{"formula": "amorphous SiO2 surface at a coverage of 4.1 OH per nm²", "case": "C atom (in C12H33HfN4; bonded to 3 H and N; C-N 1.48 Å) of reacted Hf(NEtMe)4 (turned into C12H33HfN4 (with H from the slab, on O)), coverage 0.69 per nm²", "xc": "PBEsol ΔSCF on r2SCAN+rVV10 geometries", "remark": "not checked against measurements; one small patch, and a learned potential made the glass; the surface is metastable, as it has a lower form; other products may be lower", "EB(C 1s) − EB(C 1s of C bonded to 3 H and one N in gaseous TEMAH) [eV]": -0.16}
{"formula": "bare NiAl(110)", "case": "C atom (in C5MoO5; bonded to O and Mo; one of 5 alike) of reacted Mo(CO)6 (split into C5MoO5 (on Al and Ni) and CO (on Ni)), coverage 1.08 per nm²", "xc": "PBEsol ΔSCF on r2SCAN+rVV10 geometries", "remark": "not checked against measurements; other products may be lower", "C 1s core-level shift (work function of the adsorbate-free surface added) with respect to C bound to O and Mo in gaseous molybdenum hexacarbonyl [eV]": -2.43}
{"formula": "Si(100)-(2×1), with one F on each dimer atom", "case": "C atom (in C5H13AlO; bonded to 3 H and C; one of 2 alike) of reacted AlMe2(OiPr) (turned into C5H13AlFO (with F from the slab, on Si)), coverage 0.85 per nm²", "xc": "PBEsol ΔSCF on r2SCAN+rVV10 geometries", "remark": "not checked against measurements; other products may be lower", "carbon 1s core-electron binding energy shift (ΔCEBE) relative to C bonded to 3 H and one C in gaseous (CH3)2AlOCH(CH3)2 [eV]": 0.38}
{"formula": "cubic diamond (C)", "case": "substitutional tungsten atom, charge +2, atom: C with 3 C at 1.47 to 1.63 Å and 1 W at 1.82 Å, 1.8 Å from the defect", "xc": "HSE06 ΔSCF on r2SCAN geometries", "remark": "such values missed their lab check", "C 1s core-electron binding energy shift (ΔCEBE) relative to the pristine lattice [eV]": 1.18}
{"formula": "bare Mo(110)", "case": "C atom (bonded to 2 H, O and C; one of 4 alike) of intact adsorbed Si(OEt)4, coverage 0.89 per nm²", "xc": "PBEsol ΔSCF on r2SCAN+rVV10 geometries", "remark": "not checked against measurements; partly dissociated, with a bond stretched by over 18%", "core-level C 1s binding-energy shift (relative to C bonded to 2 H, O and C in gaseous Si(OEt)4, after adding the adsorbate-free surface's work function) [eV]": -0.92}
{"formula": "hydroxylated (0001) surface of α-Al2O3 with a bridging OH density of 15.3 nm⁻²", "case": "C atom (bonded to 3 H and C; one of 3 alike) of intact adsorbed AlEt3, coverage 0.73 per nm²", "xc": "HSE06 ΔSCF on r2SCAN+rVV10 geometries", "remark": "not checked against measurements", "C 1s binding energy shift relative to C bonded to 3 H and C in gas-phase AlEt3 [eV]": -1.74}
{"formula": "Ru(0001)-(2×2) with 0.25 ML of O in hcp sites", "case": "C atom (bonded to 3 H and C; one of 3 alike) of intact adsorbed AlEt3, coverage 0.99 per nm²", "xc": "RPBE ΔSCF on r2SCAN+rVV10 geometries", "remark": "not checked against measurements", "core-level C 1s binding-energy shift (relative to C bonded to 3 H and C in gaseous AlEt3, after adding the adsorbate-free surface's work function) [eV]": -1.40}
{"formula": "clean (111) surface of rhodium", "case": "C atom (bonded to 3 H and Al) of intact adsorbed AlMe3, coverage 1.01 per nm²", "xc": "RPBE ΔSCF on r2SCAN+rVV10 geometries", "remark": "not checked against measurements", "C 1s core-level shift with respect to C bound to 3 H and Al in gaseous TMA, after addition of the adsorbate-free surface work function [eV]": -1.13}